Simulation summary

Formula	Symmetry	Theory	Remark	Formation energy [eV atom⁻¹]
Fr2GeAs2	Ibam	PET-MAD-S 1.6 (machine-learned potential)	-	-0.5
Sc2GaTe	Cmcm	GGA-PBEsol	-	-0.9
Mg2Ir3Zn3	Amm2	HSE	doubtful: it includes the strain energy of another functional's geometry	-0.3
Hf4S	P2/c	PET-OMat-S (machine-learned potential)	-	-0.5
NaCoF3	Pnma	r²SCAN	not the ground state	-2.5
MnReFe4Al6	C2/m	PET-OMat-S (machine-learned potential)	-	-0.3
Zn2Ga2N2SO	Pm	PBEsol+D3(BJ)	doubtful: it includes the strain energy of another functional's geometry	-0.7
Ti4Fe	I4/m	PET-OMat-S (machine-learned potential)	-	-0.2
Co8NiAg	P3m1	optB86b-vdW	doubtful: it includes the strain energy of another functional's geometry	0.1
MnGaSi	I4/mmm	PET-OMat-S (machine-learned potential)	-	-0.3
Ba2EuReO6	Fm-3m	SevenNet-0 (machine-learned potential)	not the ground state	-2.5
Ni5Pt3Si4	I-42m	GGA-PBEsol	-	-0.6
In2Al5P4Sb3	Cm	HSE	doubtful: it includes the strain energy of another functional's geometry	-0.4
RbKScSbTe4	P2/m	r²SCAN	-	-1.0
FrRbK2Br3Cl	Pm	HSE	-	-1.9
TiSb4	Cmmm	GGA-PBEsol	-	-0.1
Sc3As2	Pnma	GGA-PBEsol	-	-1.2
PrFeSi	P4/nmm	r²SCAN	doubtful: the cell isn't fully relaxed	-0.2
Sc2Ti2CBi2	I4/mmm	mBEEF	doubtful: it includes the strain energy of another functional's geometry	-0.7
Zr2TaRh	P4/mmm	r2SCAN+rVV10	-	-0.4
Zr4C2TeSe	P-6m2	GGA-PBEsol	-	-1.2
VMo4GeSi2	I4/mcm	r²SCAN	-	-0.4
IrB3	P-6m2	LDA	doubtful: it includes the strain energy of another functional's geometry	0.0
Zr2Ag4Zn3	Fmmm	SevenNet-l3i5 (machine-learned potential)	-	-0.1